ScAl3 (space group Pm-3m), gallium on a scandium site at an antiphase domain boundary lying on (111), shift vector (1/2)[1-10], taking its bulk site as zero | RPBE on rescaled r2SCAN geometries (VASP) (remark: not checked against measurements; the reference site may not be converged) | relative energy of the site adjacent to 11 Al and 1 Sc atoms at a distance of 1.2 Å from the middle of the fault -0.621 eV | E_site at d = 3.5 Å from the fault center (next to 12 Al) -0.173 eV